- AuAgK₂O₂ (C2/m): GGA-PBEsol elastic Debye temperature 140.1 K
- Ga₂MoTi₃ (Cmmm): HSE06 elastic Debye temperature 447.9 K
- Ga₂AlN₂P (Imm2): GGA-PBEsol elastic Debye temperature 574.3 K
- LaKI₄ (P4/mmm): LDA+SOC elastic Debye temperature 137.7 K
- MgSc2Te4 (R-3m): r2SCAN+D3(BJ) elastic Debye temperature 222.8 K
- Sc5AsS4 (Immm): r²SCAN elastic Debye temperature 493.2 K
- CuMoTi₆ (Pmmm): GGA-PBEsol elastic Debye temperature 388.9 K
- sodium dimolybdate (P1̄): GGA-PBEsol elastic Debye temperature 229.9 K
- Ga₄Al₂SbPAs₄ (Cm): MACE-MPA-0 (machine-learned potential) elastic Debye temperature 310.4 K
- Ga₂AlNAs₂ (Imm2): MACE-MPA-0 (machine-learned potential) (remark: doubtful: it relaxed to a cell whose proportions differ from the given one's by over 8%) elastic Debye temperature 318.7 K
- RhKS₂ (R3m): r²SCAN elastic Debye temperature 365.2 K
- Pt₆MoCr (P6̄m2): r²SCAN elastic Debye temperature 294.7 K
- Li2TlAsI6 (R-3): r²SCAN elastic Debye temperature 124.4 K
- ScSb₂ (P4/nmm): r²SCAN elastic Debye temperature 183.9 K
- Ge₇Si₂C₃ (Cm): MACE-MPA-0 (machine-learned potential) elastic Debye temperature 389.8 K
- rock-salt hafnium nitride: MACE-MPA-0 (machine-learned potential) elastic Debye temperature 449.3 K [measured: Debye temperature 421 K (B1, calorimetric, computed per mole of metal atoms, not per mole of all atoms, low-temperature specific heat)]
- Pt₃Pd₉Hf₂Sc₂ (Cm): PET-OMat-S (machine-learned potential) elastic Debye temperature 322.8 K
- Ga₆AsSb₅ (Pmm2): PET-OMat-S (machine-learned potential) elastic Debye temperature 254.0 K
- Hf2PtNiGe2 (R3m), on the lattice of Ti2PtNiGe2: r²SCAN elastic Debye temperature 355.4 K
- PbZr₂La (Cmcm), lattice fixed to that of LaZr₂Sn: r²SCAN elastic Debye temperature 217.6 K
- molybdenum mononitride (Pm3̄m): SevenNet-0 (machine-learned potential) elastic Debye temperature 486.7 K
- HgCd₂MgS₄ (P3m1): r²SCAN elastic Debye temperature 216.0 K
- SiGe₅ (P2₁/m): GFN1-xTB (tight binding) elastic Debye temperature 321.6 K
- YSbS (Pmmn), lattice fixed to that of YAsS: GGA-PBEsol elastic Debye temperature 390.1 K
- Al₃GaP₃As (P3m1): HSE06 elastic Debye temperature 476.7 K
- FePdSrP₂ (F222): PET-OMat-S (machine-learned potential) elastic Debye temperature 252.2 K
- Al₆PAs₅ (R3): r²SCAN elastic Debye temperature 420.9 K
- ordered Ge₀.₂Si₀.₈ (I4₁/amd): LDA elastic Debye temperature 556.3 K
- B2Al3As4Sb (Imm2): PET-OMat-S (machine-learned potential) elastic Debye temperature 396.6 K
- Y₄SiPTe₂ (Imma): GGA-PBEsol elastic Debye temperature 324.9 K
- CuTiZr (Cmmm): r²SCAN elastic Debye temperature 367.2 K
- SnKP (P6₃mc): LDA elastic Debye temperature 267.5 K